Task: estimate the PBEsol result for WMoCaSrO8 (space group No. 82) (remark: doubtful: it includes the strain energy of another functional's geometry).
Answer: mixing enthalpy with respect to I-4 SrCaW2O8 and I-4 SrCaMo2O8 -0.570 meV/atom